First-principles data

[vdW-DF3-opt2] Ir5 P1 Zr1 (P4/mmm): density of states within about 0.2 eV of the Fermi level = 0.489 states/eV per atom